Computed values

With r²SCAN, we obtain for a (1 0 1)-oriented surface of ε-HfH2 in I4/mmm, #139 a work function of 3.67 eV.
With r²SCAN, we obtain for a (1 1 0)-oriented surface of monoclinic Ba2Pd2Sn in C2/c, #15 a work function of 1.82 eV.
With RPBE, we obtain for the Ir3Sn/Ir(111) system at a strain of +1% and a temperature of 100 °C a lowest exchange energy with the second layer of 1.68 eV and a CO adsorption energy of -1.45 eV.
Calculations on (azetidin-1-yl)(isopropylamino)(methyl)silane at 230 °C with B3LYP-D3(BJ) energies with OrbMol vibrations in transition-state theory yield a log10 of the selectivity for oxide of 9.68.
Calculations on rhombohedral Tl2SrXeSe2 in R-3m, #166 with rev-vdW-DF2 yield a calculated least direct gap of 1.70 eV.
Calculations on a (10-17)-oriented surface of rhombohedral HfTi2B2C2 in R3m, #160 with PET-MAD, on a structure that it relaxed and DFT didn't yield an adsorption energy of Cl by a learned potential, which relaxed the structure of -2.43 eV, an adsorption energy of OH by a learned potential, which relaxed the structure of -2.10 eV and an adsorption energy of Cl less that of OH by a learned potential, which relaxed the structure of -0.33 eV.
With r²SCAN, we obtain for triclinic Ba2Ag10S7 in P1, #1 a formation energy of -0.60 eV/atom.
Calculations on trigonal Na3ScV2O8 in P-3, #147 with r²SCAN yield a volume of 13.2 Å³/atom.
Calculations on monoclinic HgBe2F6 in C2/c, #15 with HSE06 yield a calculated band gap of 5.10 eV.
With HSE06+D3, we obtain for triclinic Sc16Sn4O19F18 in P1, #1 (spin-unpolarized) a calculated band gap of 2.24 eV.
With a learned potential, on slabs that it relaxed and DFT didn't, we obtain for hexagonal La2Os2I in P-6m2, #187 (face: (0 0 1)) a mean surface energy of the equilibrium shape, from slabs that a learned potential relaxed and DFT didn't of 0.90 J/m², a share of the equilibrium shape on its main form of face, from slabs that a learned potential relaxed and DFT didn't of 42 %, a flatness of the equilibrium shape, from slabs that a learned potential relaxed and DFT didn't of 2.31, an elongation of the equilibrium shape, from slabs that a learned potential relaxed and DFT didn't of 1, a sphericity of the equilibrium shape, from slabs that a learned potential relaxed and DFT didn't of 0.85 and a share of the equilibrium shape on {001}, from slabs that a learned potential relaxed and DFT didn't of 42 %.
With HSE06+D3, we obtain for CdAl2PoTe3 in P3m1 a magnetic moment of 0.00 μB/atom.
Calculations on a (1 1 1)-oriented surface of monoclinic HfZr2 in C2/m, #12 with r²SCAN yield a surface energy of 1.89 J/m2.
Calculations on Ca3InP3 in Pnma with HSE06 yield a calculated least direct gap of 1.68 eV.
Calculations on rhombohedral ScGaO3 in R-3, #148 with r²SCAN yield a magnetic moment of 0.00 μB/atom.
With r2SCAN+rVV10, we obtain for a (11-20)-oriented surface of hexagonal Ti6Sn5 in P63/mmc, #194 a surface energy of 1.59 J/m2.